{"compound": "calcite-type VBO3", "system": "element: O, u: V 2", "method": "r2SCAN+U with 2 eV on V", "energy of a vacancy of O in a face [eV]": 4.40}
{"compound": "Tl2Ca3Br8", "space_group": "C2/m", "method": "r2SCAN+rVV10", "density [g/cm³]": 4.13, "energy above competing phases [meV/atom]": 39, "cohesive energy [eV/atom]": 3.64}
{"compound": "Sr7Bi3O2", "space_group": "I4/mmm", "method": "r2SCAN+rVV10", "volume [Å³/atom]": 29.6}
{"compound": "Hf11N12(001) surface", "space_group": "P-1", "method": "r2SCAN", "remark": "on (001), O next to Hf, H to N", "energy of H2O's fragments side by side in r2SCAN [eV]": -1.27}
{"compound": "wurtzite LiBr", "space_group": "P63mc", "system": "(10-10) surface", "method": "DD-RSH-CAM, as a correction to r2SCAN+rVV10", "electron affinity by DD-RSH-CAM [eV]": 0.84, "ionisation energy by DD-RSH-CAM at the most stable face [eV]": 9.17}
{"compound": "Rb3TaO4", "space_group": "I-42m", "method": "a fit to the RPA's screening (on r2SCAN's bands)", "inverse range of the screening [Å⁻¹]": 1.29}
{"compound": "Sr2AgScO4", "space_group": "P4/mmm", "method": "G0W0 with spin-orbit coupling", "calculated band gap [eV]": 3.39}
{"compound": "CsGaSe2-mC16", "method": "r2SCAN+rVV10", "binding energy of a hydrogen-like donor [meV]": 240.7, "orbital radius of a hydrogen-like donor [Å]": 4.4, "static permittivity that screens a point charge": 7.5}